First-principles data

Calculations on a La-on-Sr substitution in orthorhombic Sr$_2$Pd$_4$InAs$_3$ in C222, orthorhombic (1-in-6 replacement) with HSE06 yield a density of states N(E) averaged over approximately E$_F$ ± 0.4 eV of 0.427 states/eV per atom.
Calculations on orthorhombic Pd$_3$Au$_4$ in Immm, orthorhombic with r²SCAN yield a density of states N(E) averaged over approximately E$_F$ ± 0.4 eV of 0.613 states/eV per atom.
Calculations on the (11$\bar{2}$0) surface of rhombohedral YAlCO in R$\bar{3}$m, rhombohedral (t$_{film}$ = 8.6 Å) with r²SCAN yield a calculated smallest valence-to-conduction band gap at the same k-point of 1.152 eV.
Calculations on a neutral O vacancy (site 3 of 5) in monoclinic Cd$_5$B$_3$O$_9$Cl in Cm, monoclinic (36 atoms per supercell) with GW (G0W0@r²SCAN) yield a calculated maximum bandgap in the neighbourhood of the Fermi energy of 3.074 eV and a calculated E$_{gap}$ (HOMO-LUMO) of 3.074 eV.
With r²SCAN, we obtain for the (110) surface of tetragonal Mg$_4$MnPd$_5$ in P4/mmm, tetragonal (t$_{film}$ = 6.4 Å) (remark: not the ground state) an average nearest-neighbor distance ⟨d$_{NN}$⟩ of 2.675 Å, a separation of the film's two opposite outermost atomic planes of 4.582 Å and a minimum interatomic distance of 2.600 Å.
With MN15-L, we obtain for monoclinic Nb$_2$Te$_3$ in C2/m, monoclinic a density of states N(E) averaged over approximately E$_F$ ± 0.4 eV of 0.549 states/eV per atom.
Calculations on monoclinic Cu$_5$AgAl$_9$ in C2, monoclinic with PET-OMAD-S (machine-learned potential) yield an enthalpy of formation of -0.1 eV atom⁻¹.
Calculations on Na substituting for Mg in MgBrAt in C2/m (1 in 12) with r²SCAN+D3(BJ) (remark: doubtful: the moment doesn't fit the electron count, so bands are partly filled on this k-mesh) yield a total spin magnetic moment of the cell of 0.666 μB and a maximum local spin moment of 0.076 μB.
With r²SCAN, we obtain for a neutral Cu interstitial in Ba2Sr2Cu in P4/mmm (30-atom cell) a density of states N(E) averaged over approximately E$_F$ ± 0.4 eV of 1.011 states/eV per atom.
Calculations on tetragonal Co$_3$Al in I4/mmm, tetragonal with PET-OMat-S (machine-learned potential) yield a single-crystal elastic constant C44 of 129.7 GPa, a polycrystalline Poisson's ratio ν (Hill average) of 0.340, an aggregate compressional wave velocity V$_P$ of 6.015 km s⁻¹, an aggregate shear-wave velocity V$_S$ of 2.963 km s⁻¹ and a Debye temperature from elastic constants of 440.3 K.
With HSE06, we obtain for monoclinic La$_2$AlInSe$_4$ in Pm, monoclinic a formation energy referenced to the Pmc21 phases of LaInSe$_2$ and LaAlSe$_2$ of 8.189 meV/atom.
With r²SCAN, we obtain for Ag substituting for As in Cu3AsS4 in I-42m (1 in 4) a lattice parameter along the a axis of 5.265 Å, a unit cell dimension c of 10.54 Å, a mean distance between the dopant and its 4 nearest neighbours of 2.419 Å and a relative change in volume per atom of 0.785 %.